Simulation summary

Within r²SCAN, CsRbZrTe3 (P21/c) is found to have a K0 of 17 GPa.
V2W2O11 (P-1) was studied in r²SCAN, where its K0 equals 81 GPa.
Within r²SCAN+rVV10, KCdAs (P6_3/mmc) is found to have a K0 of 31 GPa.
Ca2Hf2ON3 (R-3m) was studied in r²SCAN, where its K0 equals 183 GPa.